First-principles data

| Crystal | Space group | System | Method | Remark | Result |
|---|---|---|---|---|---|
| CaMg5Sn6 | - | (010)-cut slab, about 14 Å thick ({110} on the underlying tetragonal axes), with Li for the outermost Mg | HSE03 | doubtful | density of states within about 0.2 eV of the Fermi energy 0.289 states/eV per atom |
| ScGeO | - | (100)-cut slab, about 7 Å thick (on the ordered crystal's own axes), with Lu for the outermost Sc | PBEsol | - | density of states within about 0.2 eV of the Fermi energy 0.376 states/eV per atom |
| GeSi6C | #160 | - | r²SCAN+SOC | - | density of states within about 0.2 eV of the Fermi energy 0.036 states/eV per atom |
| (100) Sr2Ni3 surface | #71 | 8.4 Å film | MGGAC | - | density of states within about 0.2 eV of the Fermi energy 1.055 states/eV per atom |
| La2Zr3Zn2 | R3m | (11-20) surface, 7.6 Å film | HSE06 | - | density of states within about 0.2 eV of the Fermi energy 0.883 states/eV per atom |
| MgInSnBi | P4mm | (110) surface, 14.6 Å film | r2SCAN | doubtful | density of states within about 0.2 eV of the Fermi energy 0.402 states/eV per atom |
| (101) HfTa4Si3 surface | #140 | 9.0 Å film | HSE06 | - | density of states within about 0.2 eV of the Fermi energy 0.360 states/eV per atom |
| (110) HfTiAuCu surface | #99 | 9.3 Å film | LDA | - | density of states within about 0.2 eV of the Fermi energy 0.752 states/eV per atom |
| (101) L10 VPt surface | - | 19.8 Å film | LDA | - | density of states within about 0.2 eV of the Fermi energy 0.889 states/eV per atom |
| ZrMoS2Te2 | #8 | - | HSE06+D3(BJ) | - | density of states within about 0.2 eV of the Fermi energy 0.349 states/eV per atom |
| (001) NiCu3 surface | #59 | 4.3 Å film | PBEsol | - | density of states within about 0.2 eV of the Fermi energy 0.594 states/eV per atom |
| (100) Ta2NbSi2 surface | #127 | 13.4 Å film | LDA | - | density of states within about 0.2 eV of the Fermi energy 0.611 states/eV per atom |
| Ni3GeSi2 | - | (001)-cut slab, about 8 Å thick ({101} on the underlying tetragonal axes) | LDA | - | density of states within about 0.2 eV of the Fermi energy 0.471 states/eV per atom |
| In3Ga2Sn2 | #12 | - | LDA (VWN) | - | density of states within about 0.2 eV of the Fermi energy 0.427 states/eV per atom |
| Mg3Y3AgZn2 | P-62m | (10-10) surface, 6.5 Å film | PBEsol | - | density of states within about 0.2 eV of the Fermi energy 1.197 states/eV per atom |
| Zr5Mo | P4/mmm | (110) surface, 4.7 Å film | r²SCAN+SOC | - | density of states within about 0.2 eV of the Fermi energy 1.250 states/eV per atom |
| (110) cubic CaAuBi surface | - | 14.5 Å film | r2SCAN | - | density of states within about 0.2 eV of the Fermi energy 0.148 states/eV per atom |
| Mg2Co3Ga | P63/mmc | (10-10) surface, 12.6 Å film | PBEsol | - | density of states within about 0.2 eV of the Fermi energy 0.975 states/eV per atom; electron spin polarization in an energy window around EF -53.05 %; maximum atom-resolved spin moment 1.364 μB |
| BaAgSi | - | (11-20)-cut slab, about 11 Å thick (on the ordered crystal's own axes), with Zn for the outermost Ag | PBEsol | - | density of states within about 0.2 eV of the Fermi energy 0.576 states/eV per atom |
| Fe3As | #221 | - | MS-B86bl | - | density of states within about 0.2 eV of the Fermi energy 0.641 states/eV per atom; average Fermi velocity 4.073 10⁵ m/s; electron spin polarization in an energy window around EF -14.84 %; maximum atom-resolved spin moment 2.567 μB |
| (100) ordered MnP0.5As0.5 surface | #31 | 9.7 Å film | HSE06 | - | density of states within about 0.2 eV of the Fermi energy 0.314 states/eV per atom; electron spin polarization in an energy window around EF -15.53 %; maximum atom-resolved spin moment 3.602 μB |
| Sc3Ta2NbC6 | C2/m | (010) surface, 14.3 Å film | r²SCAN+SOC | - | density of states within about 0.2 eV of the Fermi energy 0.219 states/eV per atom |
| TiTa2Si2 | #127 | - | HSE06 | - | density of states within about 0.2 eV of the Fermi energy 0.194 states/eV per atom |
| (010) La2AlSi surface | #26 | 12.1 Å film | PBEsol | - | density of states within about 0.2 eV of the Fermi energy 1.167 states/eV per atom |
| (101) Ca5Pd4Au surface | #123 | 13.7 Å film | HISS | - | density of states within about 0.2 eV of the Fermi energy 0.370 states/eV per atom |
| (010) TiMo3 surface | #11 | 8.8 Å film | PBEsol | - | density of states within about 0.2 eV of the Fermi energy 0.860 states/eV per atom |
| (11-20) Hf2AlN surface | #166 | 4.7 Å film | r2SCAN | - | density of states within about 0.2 eV of the Fermi energy 0.473 states/eV per atom |
| (110) HfTiNbSi6 surface | #44 | 4.6 Å film | r2SCAN | doubtful | density of states within about 0.2 eV of the Fermi energy 0.437 states/eV per atom |
| (110) Mg5Zr4 surface | #139 | 13.9 Å film | rMS-RPBEl | - | density of states within about 0.2 eV of the Fermi energy 1.183 states/eV per atom |
| Ba2AuCuAs2 | P-6m2 | - | SG4 | - | density of states within about 0.2 eV of the Fermi energy 0.123 states/eV per atom |
| (110) MnRh2Ga surface | #225 | 8.4 Å film | r²SCAN+rVV10 | - | density of states within about 0.2 eV of the Fermi energy 0.649 states/eV per atom; electron spin polarization in an energy window around EF 31.95 %; maximum atom-resolved spin moment 4.202 μB |
| Ti3Zn2Ga | P4/mmm | - | HSE06 | - | density of states within about 0.2 eV of the Fermi energy 0.689 states/eV per atom |